Task: estimate the r2SCAN meta-GGA result for BaSrCaSeO₆ (#216).
Answer: maximum thickness-shear-mode (TSM) coupling coefficient k² 6.9 %, highest e_31,f under substrate clamping 1.08 C/m² and maximum harvesting FOM (e_31,f)²/(ε_0ε_r) 6.8 GPa

Task: estimate the r2SCAN meta-GGA result for Ag₂MgSnS₄ (#82).
Answer: maximum thickness-shear-mode (TSM) coupling coefficient k² 7.9 %, highest e_31,f under substrate clamping 0.40 C/m² and maximum harvesting FOM (e_31,f)²/(ε_0ε_r) 2.2 GPa

Task: estimate the r2SCAN+rVV10 and r2SCAN result for BiSnBS₄ (#4).
Answer: maximum thickness-shear-mode (TSM) coupling coefficient k² 1.9 %, highest e_31,f under substrate clamping 0.67 C/m² and maximum harvesting FOM (e_31,f)²/(ε_0ε_r) 0.97 GPa

Task: estimate the r2SCAN meta-GGA result for BaGa₂O₄ (#36).
Answer: maximum thickness-shear-mode (TSM) coupling coefficient k² 4.4 %, highest e_31,f under substrate clamping 0.66 C/m² and maximum harvesting FOM (e_31,f)²/(ε_0ε_r) 4.4 GPa